DFT results

| formula | symmetry | system | expt. | theory | remark | result |
|---|---|---|---|---|---|---|
| orthorhombic Ag2Br3Li(100) surface | Cmmm | slab thickness = 8.4 Å | - | DFT-PBEsol | - | E_surf 0.17 J m-2 |
| orthorhombic Co4Cu(001) surface | Immm | slab thickness = 12.2 Å | - | DFT (LDA) | - | E_vac − EF 4.88 eV |
| tetragonal CuMgO2 | I41/amd | - | - | DFT (LDA) | - | density of states within about 0.2 eV of the Fermi energy 0.417 states/eV per atom |
| tetragonal Bi2O2Se(101) surface | I4/mmm | slab thickness = 11.1 Å | Bi2O2Se (I4/mmm): ionisation energy 5.1 eV (n-type, valence band level) | DFT-PBEsol | - | IP 4.60 eV |
| Co3Ni2 | C2/m | (001) surface, 3.9 Å film | - | DFT-PBEsol | - | average nearest-neighbor distance ⟨dNN⟩ 2.339 angstrom; slab thickness between the outermost nuclei 2.925 angstrom; shortest interatomic distance d_min 2.328 angstrom |
| rhombohedral Cl6NiTi | R3 | ultrathin sheet, 2-layer-thick film | - | DFT-PBEsol | - | electron affinity χ 5.64 eV |
| AsCr | - | (010)-oriented slab, film thickness ~7 Å | - | DFT (LDA) | - | E_vac − EF 4.99 eV |
| 3C-CSi(110) surface | - | 10.9 Å thick hydrogen-passivated film | - | DFT-PBE | - | IP 5.08 eV |
| trigonal H3Li2Na(10-10) surface | P-3m1 | slab thickness = 13.1 Å | - | DFT (LDA) | doubtful: it includes the strain energy of another functional's geometry | E_surf 0.89 J m-2 |
| CdO | F-43m | neutral Li interstitial, 32-atom cell, O-rich | - | PBE+D3(BJ) | doubtful: it includes the strain energy of another functional's geometry | defect formation energy -2.08 eV |
| tetragonal AsBeLi | P4/nmm | neutral V_As, relative to the pure elements, supercell of 48 atoms | - | DFT-PBE | - | defect formation energy 3.34 eV |
| matlockite ClFPb(100) surface | - | slab thickness = 10.2 Å | - | DFT-PBEsol | - | E_surf 0.34 J m-2 |
| rhombohedral CGe2Si(11-20) surface | R3m | slab thickness = 5.3 Å | - | DFT (LDA) | - | E_surf 0.90 J m-2 |
| alpha-PbO2-type GeO2(001) surface | Pbcn | slab thickness = 9.6 Å | - | HSE06@PBE | - | IP 8.93 eV |
| triclinic Al7As4GaSb4 | P1 | neutral As_Sb (site 2 of 4), 32 atoms/cell | - | PBE0@PBE | - | calculated largest energy gap near the Fermi level 1.913 eV; calculated energy gap between occupied and unoccupied states 1.913 eV |
| orthorhombic PdSi(001) surface | - | slab thickness = 12.1 Å | - | DFT-PBE | - | density of states within about 0.2 eV of the Fermi energy 0.419 states/eV per atom |
| trigonal AlInN2 | P3m1 | Si_In, 1 in every 9, with +1.5% equibiaxial strain parallel to (0001) in the ordered crystal's frame | - | DFT-PBE | - | unit cell dimension a 3.386 angstrom; length of lattice vector c 5.372 angstrom; ⟨d⟩ from the doped site to its 4 NNs 1.803 angstrom; relative change in volume per atom -1.497 % |
| B2 ZrRu | Pm-3m | - | - | DFT-r2SCAN | - | density of states within about 0.4 eV of the Fermi energy 0.302 states/eV per atom |
| orthorhombic MnO4V(100) surface | Cmmm | slab thickness = 12.6 Å | - | HSEsol | - | largest on-site spin moment 2.635 μB |
| rhombohedral Pb2SSe(11-20) surface | R-3m | slab thickness = 8.5 Å | - | DFT-PBEsol | - | electron affinity χ 3.52 eV |
| rhombohedral Sb2Se2Te | R3m | P_Te, 1/7 substitution | - | r2SCAN+D3(BJ) | - | unit cell dimension a 4.074 angstrom; length of lattice vector c 29.53 angstrom; ⟨d⟩ from the doped site to its 3 NNs 2.607 angstrom; relative change in volume per atom -1.752 % |
| rock-salt AsY | - | neutral Li_i, 32 atoms/cell | - | WC | - | density of states within about 0.4 eV of the Fermi energy 0.135 states/eV per atom |
| tetragonal Al4GaP5(100) surface | I-4 | slab thickness = 17.4 Å | - | DFT-PBE | - | E_surf 1.46 J m-2 |
| orthorhombic Cs2Ni3Se4(110) surface | Fmmm | slab thickness = 8.1 Å | - | PET-OMat-S (machine-learned potential) | - | E_surf 0.57 J m-2 |